DFT results

With PET-MAD-S 1.6 (machine-learned potential), we obtain for PtRh3Y4 (space group P4/mmm) a lowest optical phonon frequency at Γ (imaginary shown as negative) of 72.22 1/cm. Calculations on Ba2IrCuO6 (space group I4/m) (+3% biaxial strain in the (100) plane, other dimensions held) with PBEsol (remark: doubtful) yield a D(E) averaged from about 0.2 eV below to about 0.2 eV above E_F of 0.644 states/eV per atom, a largest single-site spin moment (m_max) of 1.196 μ_B and a strain-induced change in total energy of 9.426 meV/atom. With GFN1-xTB (tight binding), we obtain for Cu7Ni (space group I4/mmm) an elastic stiffness c44 of 25.88 GPa, a ν_VRH of 0.384, a longitudinal acoustic velocity (polycrystalline average) of 3.598 km s⁻¹, a polycrystalline transverse sound velocity of 1.562 km s⁻¹ and a θ_D from elastic constants of 219.9 K. Calculations on Li2MgC2O6 (space group R-3) with PBEsol yield a reciprocal of the direction-averaged inverse hole effective mass of 3.961 m0. Calculations on Sc5CuSe6S2 (space group R3m) (+1% biaxial strain in the (0001) plane, other dimensions held) with HSE06 yield a calculated minimum direct energy gap of 2.008 eV, a strain-induced change in total energy of 1.930 meV/atom and an average in-plane stress (tensile positive) of 1.411 GPa. With PBEsol, we obtain for MoV9W (space group Cm) (at 4.5 GPa) a D(E) averaged from about 0.4 eV below to about 0.4 eV above E_F of 1.317 states/eV per atom. With PBEsol, we obtain for C3Ta2Zr2 (space group C2/m) (at 3 GPa) a D(E) averaged from about 0.2 eV below to about 0.2 eV above E_F of 0.285 states/eV per atom. Calculations on FeMgSc2 (space group P4/mmm) (-1% biaxial strain in the (001) plane) with r2SCAN yield a calculated energy band gap of 0.00 eV. With AM05, we obtain for ordered Ge0.5Si0.5O2 (space group P-421m) (+1.6% biaxial strain in the (001) plane) a calculated minimum direct energy gap of 2.990 eV. With optB88-vdW, we obtain for BrOY (space group P4/nmm) an electron effective mass of 0.69 m0. Calculations on ordered BaMgSi0.5Ge0.5 (space group Pmc21) with r2SCAN yield an a of 4.788 Å, a b lattice parameter of 8.559 Å, a lattice constant c of 8.223 Å, a volumetric mass density of 4.179 g cm⁻³ and an average nearest-neighbor distance of 3.023 Å. With r2SCAN, we obtain for CrNi5Ti6 (space group Cmmm) a formation energy from the elements of -0.28 eV per atom.